First-principles data

We ran HSE06-D3(BJ)//r²SCAN+rVV10 on the reaction PhPO3H2 → C6H6O3P* + H* (by O-H scission; PhPO3H2 = phenylphosphonic acid) on amorphous Al2O3 with 7.2 OH per nm² (1.11 nm² cell) (remark: r2SCAN+rVV10 missed its lab check on barriers; a lower path may exist; includes a surface proton's move; one patch of a glass that a learned potential made; other bonds change too; the slab has a lower form) and found that its activation energy from the adsorbed state is 0.87 eV. We ran HSE06-D3(BJ)//r²SCAN+rVV10 on the etch step H2O2(g) → H2O (near the surface, with no covalent bond to it) + O (on a further Si and a further Si), with the surface's Si-Si parted (the first reaction of H2O2 near the Si-Ge back bond of (*Ge)2(*GeH)SiH; Ge in place of three of the site's Si neighbours) on Si(100)-(2×1) surface with every surface dimer terminated by one H per atom (surface area of 1.18 nm² per cell) (remark: r2SCAN+rVV10 missed its lab check on barriers; another bond may react more easily) and found that its activation barrier relative to the adsorbed state is 1.15 eV, its TS energy relative to separated reactants is 0.89 eV, its transition-state energy relative to the final state, E_TS − E_FS is 5.65 eV and its largest cumulative energy rise between any state and a later one on the reaction pathway is 1.15 eV. When the reaction GaCl3(g) + H* → GaCl2* + HCl(g) (exchange with a surface group; the two bonds swap partners) at a surface Ge atom next to Si on H-covered Si(001)-2×1 (2.36 nm² cell) is calculated with rev-vdW-DF2//r²SCAN+rVV10 (remark: not checked against measurements), the activation barrier relative to the adsorbed state is 1.01 eV, the transition state energy with respect to the isolated reactants is 0.36 eV, the backward barrier from the adsorbed products is 0.74 eV and the energetic span of the reaction path, desorption included (largest rise from any state to a later one) is 1.01 eV. When the etch step (*O)3SiF + CF3(g) → (*O)2SiF• + *OCF3 (CF3• breaking the Si-O back bond, from the O side) on α-cristobalite SiO₂(101) with an F coverage of 4.9 nm⁻² (surface area of 1.63 nm² per cell) is calculated with RPBE//r²SCAN+rVV10 (remark: r2SCAN+rVV10 missed its lab check on barriers; semilocal DFT tends to lower or remove radicals' barriers), the activation barrier relative to the adsorbed state is 3.46 eV, the TS energy relative to separated reactants is 3.63 eV and the largest cumulative energy rise between any state and a later one on the reaction pathway is 3.63 eV. We ran rev-vdW-DF2//r²SCAN+rVV10 on the reaction PhPO3H2 → C6H6O3P* + H* (by O-H scission; PhPO3H2 = phenylphosphonic acid) on bare Mo(110) (1.12 nm² cell) (remark: r2SCAN+rVV10 missed its lab check on barriers) and found that its activation energy from the adsorbed state is 0.09 eV and its TS energy relative to separated reactants is -3.71 eV. We ran HSE06-D3(BJ)//r²SCAN+rVV10 on the reaction H* + H* → H2(g) (recombinative desorption) at an adatom and the nearest rest atom (Ge-H and Ge-H) on otherwise clean Ge(111)-2×2 with adatoms (1.66 nm² cell) (remark: r2SCAN+rVV10 missed its lab check on barriers; other bonds change too) and found that its barrier height is 1.45 eV and its backward barrier from the adsorbed products is 0.84 eV. When the etch step *AlF2 + *F → AlF3(g) (the Al is an adatom, and takes F from the terrace) on (110) surface of RuAl with 1.0 terrace F per nm² (surface area of 1.00 nm² per cell) is calculated with RPBE//r²SCAN+rVV10 (remark: not checked against measurements; its electronic state is in doubt; r2SCAN+rVV10's magnetism here may be an artefact), the activation energy barrier is 0.17 eV, the backward barrier from the adsorbed product state is 0.74 eV and the effective barrier including desorption, defined as the largest rise from any state to a later state is 0.89 eV. We ran optB88-vdW//r²SCAN+rVV10 on the reaction N-H* + PH2(tBu) → N-PH2* + isobutane (PH2(tBu) = (tert-butyl)phosphine) on amorphous Si₃N₄ with surface densities of 4.3 NH₂ and 4.3 NH per nm² (A = 1.16 nm² per cell) (remark: r2SCAN+rVV10 missed its lab check on barriers; its edge-sharing tetrahedra may be unusually reactive; one patch of a glass that a learned potential made; the slab has a lower form) and found that its activation energy from the adsorbed state is 2.59 eV and its TS energy relative to separated reactants is 1.96 eV. We ran rev-vdW-DF2//r²SCAN+rVV10 on the etch step (*C)3SiH + H2O(g) + H2O(g) → (*C)3Si(OH) + H2(g) + H2O(g) (H2O replacing H, with a second H2O as the proton's relay) on SiC (4H polytype, (0001) surface, each top Si singly H-terminated) (simulation cell of 0.98 nm²) (remark: r2SCAN+rVV10 missed its lab check on barriers; on the hexagonally stacked one of this polytype's two terraces) and found that its activation barrier relative to the adsorbed reactants is 1.28 eV, its barrier height relative to the separated reactants is 0.84 eV and its backward barrier from the surface-bound products is 2.02 eV. When the reaction benzotriazole → C6H4N3* + H* (by N-H scission, with the H going to the surface's N) on bare TiN(100) (1.16 nm² cell) is calculated with RPBE//r²SCAN+rVV10 (remark: r2SCAN+rVV10 missed its lab check on barriers), the activation energy from the adsorbed state is 0.56 eV and the TS energy relative to separated reactants is 0.78 eV. When the reaction GeH4(g) + H* → GeH3* + H2(g) (exchange with a surface group; the molecule's H atom bonds to the surface group's H atom, and the rest of the molecule stays on the surface) at a surface N adatom on H-terminated GaN(0001)-(2×2) with N adatoms (A = 1.05 nm² per surface cell) is calculated with RPBE//r²SCAN+rVV10 (remark: not checked against measurements), the activation barrier relative to the adsorbed state is 1.72 eV, the transition state energy with respect to the isolated reactants is 1.97 eV, the activation energy of the reverse reaction starting from an intermediate is 2.36 eV and the energetic span of the reaction path, desorption included (largest rise from any state to a later one) is 1.97 eV. When the reaction aniline → C6H6N* + H* (by C-H scission) on clean (110) surface of tungsten (A = 1.13 nm² per cell) is calculated with RPBE//r²SCAN+rVV10 (remark: r2SCAN+rVV10 missed its lab check on barriers), the activation energy from the adsorbed state is 0.90 eV and the TS energy relative to separated reactants is -0.43 eV. When the reaction Si (adatom) + Al (top layer) → Si (top layer) + Al (adatom) (an adatom's exchange into the top layer) on clean AlAs (110) facet (A = 1.36 nm² per surface cell) is calculated with r²SCAN+rVV10 (remark: not checked against measurements; a structure isn't fully relaxed), the barrier height is 1.39 eV and the reverse barrier height E_b,rev is 1.38 eV. We ran RPBE//r²SCAN+rVV10 on the ligand transfer F* + SiCl4 → Cl* + SiFCl3, which hands Cl to a top La atom (originally bonded to 9 F) on LaF₃(0001) (surface area of 1.33 nm² per cell) (remark: r2SCAN+rVV10 missed its lab check on barriers; other bonds change too; this method's largest rise lies between other states) and found that its activation barrier relative to the adsorbed state is 0.27 eV, its TS energy relative to separated reactants is 0.99 eV, its backward barrier from the adsorbed product state is 1.13 eV and its effective barrier including desorption, defined as the largest rise from any state to a later state is 0.99 eV. We ran ωB97M-V//r²SCAN+rVV10 on the reaction [C6H6N]* + Hf(MeCp)2Me2 → Me* + [C6H6N]Hf(MeCp)2Me (Hf(MeCp)2Me2 = dimethylbis(methylcyclopentadienyl)hafnium) at a full inhibitor layer of aniline (bound by aniline + OH* → C6H6N* + H2O; 4.2 per nm²) on amorphous HfO₂ surface bearing 6.7 OH groups per nm² (A = 1.19 nm² per cell) (remark: not checked against measurements; a higher saddle may lie on the way; crowded by its periodic images; from a constrained structure, not a true saddle; one patch of a glass that a learned potential made) and found that its activation energy from the adsorbed state is 2.10 eV. We ran optB88-vdW//r²SCAN+rVV10 on the reaction Mo(MeCp)(CO)2(NO) → Mo(MeCp)(CO)2* + NO* (Mo(MeCp)(CO)2(NO) = dicarbonyl(methylcyclopentadienyl)(nitrosyl)molybdenum) on clean (111) surface of platinum (A = 1.07 nm² per cell) (remark: r2SCAN+rVV10 missed its lab check on barriers; its electronic state is in doubt) and found that its activation energy from the adsorbed state is 0.12 eV and its TS energy relative to separated reactants is -2.62 eV.